DFT results

gaseous Mo(CO)4(NMe3)⁺ (doublet, rearranged, cation of: tetracarbonyl(trimethylamine)molybdenum) was studied in ωB97X-D3(BJ), where its closest Mo-C distance equals 2.030 Å and its Mo–N interatomic distance equals 2.219 Å.

Within ωB97X-D3(BJ), gaseous Mo(EtCp)2H2 (name: bis(ethylcyclopentadienyl)dihydridomolybdenum) is found to have a shortest centre–ligand Mo–C bond distance of 2.222 Å, a largest Mo–C separation between centre and ligand of 2.328 Å, a r(Mo-H) (center to ligand) of 1.668 Å, a EtCp-Mo-EtCp angle of 152 degrees, a EtCp-Mo-H angle of 101 degrees and a bond angle ∠(H–Mo–H) of 76 °.

gaseous MoCpMe (name: (cyclopentadienyl)(methyl)molybdenum) was studied in ωB97X-D3(BJ), where its shortest centre–ligand Mo–C bond distance equals 2.140 Å, its largest Mo–C separation between centre and ligand equals 2.347 Å and its ∠C–Mo–Cp equals 166 °.

Within ωB97X-D3(BJ), gaseous MoCp(NH2)⁻ (doublet, anion of: amido(cyclopentadienyl)molybdenum) is found to have a shortest centre–ligand Mo–C bond distance of 2.142 Å, a largest Mo–C separation between centre and ligand of 2.354 Å, a Mo–N interatomic distance of 1.972 Å and a cyclopentadienyl–molybdenum–nitrogen angle of 168 °.

gaseous MoCpCl(CO)⁺ (doublet, cation of: carbonylchloro(cyclopentadienyl)molybdenum) was studied in ωB97X-D3(BJ) (remark: a ground state's spin is unsure), where its shortest centre–ligand Mo–C bond distance equals 2.041 Å, its largest Mo–C separation between centre and ligand equals 2.366 Å, its Mo–Cl interatomic distance equals 2.202 Å, its θ(C–Mo–Cl) equals 94 °, its ∠C–Mo–Cp equals 101 ° and its ∠Cl–Mo–Cp equals 164 °.

Within PBE0-D3(BJ), gaseous Mo(CO)5(PMe3) is found to have a d_min(Mo-C), central atom to ligand of 2.009 Å, a d_max(Mo-C), center to ligand of 2.036 Å, a R(Mo-P), central atom-ligand of 2.499 Å, an intrinsic atomic orbital charge on the central Mo of 0.14 e and a Bader charge of the central Mo atom of 1.24 e.

gaseous MoCpH⁻ (sextet, anion of: (cyclopentadienyl)hydridomolybdenum) was studied in ωB97X-D3(BJ), where its shortest centre–ligand Mo–C bond distance equals 2.490 Å, its largest Mo–C separation between centre and ligand equals 2.569 Å, its r(Mo-H) (center to ligand) equals 1.801 Å and its cyclopentadienyl–molybdenum–hydrogen angle equals 136 °.

Within ωB97X-D3(BJ), gaseous MoCpF2⁺ (triplet, cation of: (cyclopentadienyl)difluoromolybdenum) (remark: a ground state's spin is unsure) is found to have a shortest centre–ligand Mo–C bond distance of 2.270 Å, a largest Mo–C separation between centre and ligand of 2.342 Å, a r(Mo-F) (center to ligand) of 1.836 Å, a minimum cyclopentadienyl–molybdenum–fluorine angle of 118 °, a largest Cp(centroid)–Mo–F angle of 124 ° and a bond angle ∠(F–Mo–F) of 118 °.

Within ωB97X-D3(BJ), gaseous MoCpCl(CO)⁻ (doublet, anion of: carbonylchloro(cyclopentadienyl)molybdenum) is found to have a shortest centre–ligand Mo–C bond distance of 1.883 Å, a largest Mo–C separation between centre and ligand of 2.446 Å, a Mo–Cl interatomic distance of 2.429 Å, a θ(C–Mo–Cl) of 107 °, a ∠C–Mo–Cp of 121 ° and a ∠Cl–Mo–Cp of 133 °.

gaseous Mo(cod)(CO)3⁻ (doublet, anion of: tricarbonyl(1,5-cyclooctadiene)molybdenum) was studied in ωB97X-D3(BJ), where its shortest centre–ligand Mo–C bond distance equals 1.943 Å, its largest Mo–C separation between centre and ligand equals 2.336 Å, its narrowest C–Mo–C angle equals 90 °, its largest ∠C–Mo–C equals 94 °, its smallest C-Mo-cod angle equals 99 degrees and its largest C-Mo-cod angle equals 134 degrees.